When an added chlorine atom in amorphous Mo2C (mean over cells) is calculated with r2SCAN (remark: not checked against measurements; a site's energy may be too low, if the glass itself settled; a most stable site has a host atom moved to another place, and a lower one may have been missed; the glass itself settled at a site, which makes this unsure; a learned potential made the glass), the ZPVE correction to the minimum-site solution energy, Cl2 gas reference is 0.04 eV. We ran r2SCAN on an added fluorine atom in amorphous Hf41Si11N48 (mean over cells) (remark: not checked against measurements; a most stable site has a host atom moved to another place, and a lower one may have been missed; a learned potential made the glass) and found that its ZPVE correction to the minimum-site solution energy, F2 gas reference is 0.02 eV and its ΔZPE of the diffusion activation energy is 0.00 eV. We ran r2SCAN on an added hydrogen atom in amorphous Ta50C25N25 (mean over cells) (remark: not checked against measurements; a cell of the glass isn't fully settled; a learned potential made the glass) and found that its ZPVE correction to the minimum-site solution energy, H2 gas reference is 0.06 eV.